Calculated properties

tau-boride Ni21B6Sb2
functional: DFT (r2SCAN)
elongation of the equilibrium shape: 1
flatness of the equilibrium shape: 1
mean surface energy of the equilibrium shape: 2.03 J/m²
formation energy of a 5 nm particle: -0.082 eV per atom
sphericity of the equilibrium shape: 0.94

SmMnSbO in P4/nmm
functional: DFT (r2SCAN)
formation energy: -2.0 eV per atom

Cs2GeTe3 in C2/m
functional: r2SCAN+rVV10
volume: 44 Å³ per atom

NaAgF4 in I4/mcm
functional: r2SCAN+rVV10
density: 4.46 g/cm³
energy above competing phases: -96 meV/atom
cohesive energy: 3.22 eV/atom
observed: density = 4.23 g/cm³ (KBrF4 type, powder, X-ray density)

AgCuCdGeSe4 in I-4, (101) surface
functional: r2SCAN+rVV10
surface energy: 0.6 J/m²

Cs2ZrGe3O9 in P6_3/m
functional: DD-r2SCANH with spin-orbit coupling
excess of the least direct gap over the band gap by DD-r2SCANH: 0.15 eV

TbCoO3 in Pnma
functional: r2SCAN+rVV10
remark: 4f levels left out
calculated band gap: 1.0 eV

Th2CN in R-3m
functional: DFT (r2SCAN)
formation energy: -1.1 eV per atom

BiIrS in P213
functional: DFT (r2SCAN)
shear modulus: 82 GPa
Young's modulus: 205 GPa

KSn2Se4 in Cm
functional: DFT (r2SCAN)
electronic permittivity by r2SCAN: 5.72

Ti7Co16Ge8Bi in Fm-3m
functional: DFT (r2SCAN)
density: 8.51 g/cm³
energy above competing phases: 106 meV/atom
cohesive energy: 4.77 eV/atom
states at Fermi level: 0.18 per eV per atom

BaAg6Sn2(001) slab in P4/mmm
functional: the study of adsorption in HSE06 (starting from r2SCAN+rVV10's structures)
adsorption energy of H by HSE06: 0.33 eV

Li3CuO3 in P4_2/mnm
functional: r2SCAN+U
volume: 10 Å³ per atom

KTmBr4 in C2/c, (010) surface
functional: r2SCAN+rVV10
surface energy: 0.2 J/m²

La5N4F in Immm, (105) surface
functional: DFT (r2SCAN)
surface energy: 0.8 J/m²

Y11NbF36 in P1
functional: hybrid DFT (HSE06)
calculated least direct gap: 3.34 eV

Ag8Hg3MnGe4O16 in Imm2
functional: hybrid DFT (HSE06)
calculated band gap: 0.0 eV

ordered Hg0.4Cd0.6Se0.2S0.8(001) slab in I-4m2
functional: DFT (r2SCAN)
surface energy: 0.2 J/m²

RhPd3 in I4/mmm
functional: DFT (r2SCAN)
magnetic moment: 0.7 μB per atom

BaHgS2 in Pmc2_1
functional: hybrid DFT (HSE06)
calculated band gap: 2.0 eV

La5RuPb2(201) slab in Pbam
functional: r2SCAN+rVV10
surface energy: 0.9 J/m²

CuMg2GaTe4 in I-42m
functional: HSE06+D3
calculated band gap: 2.0 eV

KIn2Bi3(211) slab in P-42_1m
functional: r2SCAN+rVV10
surface energy: 0.5 J/m²

gupeiite (triiron silicide), (110) slab, slab: large
functional: RPBE
adsorption energy of O by RPBE: -0.64 eV

CrPd23Sb12Te12 in R3
functional: DFT (r2SCAN)
formation energy: -0.4 eV per atom

YInSe3 in R3m
functional: r2SCAN+D4
calculated least direct gap: 1.05 eV

Ti5Hg2C3(01-18) slab in R-3m
functional: DFT (r2SCAN)
surface energy: 1.9 J/m²

Mg3TiNi2 in Fd-3m
functional: DFT (r2SCAN)
magnetic moment: 0.0 μB per atom

LiZn2AlSe4 in I-42m
functional: DFT (r2SCAN)
bulk modulus: 53 GPa

Mn5FeCo6 in Cmmm
functional: DFT (r2SCAN)
remark: 31% if the elements aren't told apart
share of the equilibrium shape on its main form of face: 18 %

Ca3HoPd4 in Im-3m, neutral calcium vacancy
functional: DFT (r2SCAN)
remark: 4f moments left out
change of the net moment by a vacancy: 0.00 μB

BaAgAs(10-13) slab in P6_3/mmc
functional: DFT (r2SCAN)
surface energy: 0.7 J/m²